Relaxed structures from a DFT study of a free-standing (100) film of 6 cation layers cut from non-polar orthorhombic (Pbcn) ZrO2; indexed on a 5.0 × 5.6 × 5.2 Å cell, with 2 H2O taken up on each face per 29 Å² cell

They can include metastable forms, forms that only their symmetry keeps from distorting, and reference structures, such as a clean host or a free molecule. Many lattices were held, and may come from another functional. Learned potentials proposed many of the starting structures, and made any amorphous part.

A film (8 H, 28 O and 12 Zr atoms), relaxed in r2SCAN+rVV10:
48
Lattice="5.183 0 0 0 5.615 0 0 0 30.3" pbc="T T F"
H 0.642 0.69 6.978
H 3.233 4.911 6.977
H 1.865 2.25 7.485
H 4.457 3.352 7.486
O 0.105 0.181 7.588
O 2.696 5.421 7.588
O 2.602 2.692 7.923
O 0.01 2.91 7.924
Zr 3.915 1.204 8.864
Zr 1.324 4.397 8.865
O 2.124 0.619 9.891
O 4.715 4.98 9.891
O 4.69 2.14 10.474
O 2.099 3.458 10.474
Zr 1.314 1.632 11.471
Zr 3.906 3.964 11.47
O 0.179 0.324 12.607
O 2.771 5.272 12.607
O 2.757 2.453 12.73
O 0.166 3.143 12.73
Zr 3.911 1.153 13.863
Zr 1.319 4.442 13.862
O 2.201 0.585 14.946
O 4.792 5.012 14.946
O 4.784 2.195 15.37
O 2.193 3.402 15.369
Zr 1.323 1.65 16.441
Zr 3.914 3.948 16.442
O 0.237 0.385 17.644
O 2.828 5.216 17.643
O 2.812 2.416 17.677
O 0.221 3.185 17.676
Zr 3.936 1.165 18.87
Zr 1.344 4.436 18.869
O 2.21 0.599 19.939
O 4.801 5.002 19.939
O 4.829 2.214 20.361
O 2.238 3.389 20.361
Zr 1.325 1.585 21.459
Zr 3.916 4.02 21.459
O 4.971 0.394 22.49
O 2.379 5.211 22.49
O 2.991 2.31 22.572
O 0.399 3.295 22.571
H 3.698 1.636 22.686
H 1.106 3.969 22.686
H 0.159 0.079 23.322
H 2.75 5.525 23.323
